Simulation summary

LDA predicts that a sheet of Sc<sub>3</sub>BiSeTe<sub>5</sub> (remark: doubtful) has an electron affinity of 4.50 eV.